DFT results

Within rSCAN, manganese dioxide (space group Pa3̄) (ferromagnetic) is found to have a net magnetization of 1.00 μB per atom.
Within HSE06@PBE, a nanosheet of BiHgSeS₂ is found to have an E_vac − E_VBM of 5.41 eV.
PdNi (space group P3̄m1) (uniaxial [11̄00] strain of -2.25%) was studied in DFT (LDA), where its net magnetization equals 0.49 μB per atom.
Within DFT-r2SCAN, InAuTe₂ (space group P3m1) (remark: doubtful) is found to have a Fermi velocity averaged over the Fermi surface of 3.313 10⁵ m/s.